We ran r²SCAN+rVV10 with HSE06 band edges on a film of indium monosulfide (101) (Pnnm) on cesium fluoride (110) (Fm3̄m) and found that its valence band offset of the film with respect to the substrate is 3.62 eV and its conduction band offset of the film with respect to the substrate is -1.83 eV.
When I4/m Nb5Se4(110) on C2/c BiVO4(11-1) is calculated with r²SCAN+rVV10 (remark: this method failed a lab check: work of separation), the ideal work of separation (W_sep) is 0.67 J/m^2.
We ran r²SCAN+rVV10 on P2/c ScTaO4(110) on P42/mnm GeO2(100) and found that its ideal work of separation (W_sep) is 1.20 J/m^2, its shortest interatomic distance across the interface is 1.89 Å and its interface dipole potential step ΔV is -1.83 eV.
When Si(001)/NiSi(001) heterointerface with B atoms occupying Si sites (1.12×10¹⁴/cm²) is calculated with r2SCAN meta-GGA (remark: another sort of site lies lower; the contact is strongly strained; an idealized interface; this method failed its lab check), the ΔE vs. main interface site (Si site, Si interior) is 0.75 eV, the energy at the substitutional site in the seventh Si atomic layer relative to the main interface site is 0.67 eV, the E(Si site, 3rd atomic layer of Si) − E(main interface site) is 0.37 eV, the energy for Si-site substitution in the second atomic layer of Si with respect to the main interfacial site is 0.21 eV, the energy of the interstitial configuration at the interface, measured from the primary interface site is -0.17 eV and the relative energy when substituting for Si in the first Si atomic layer (main interface site = 0) is 0.00 eV.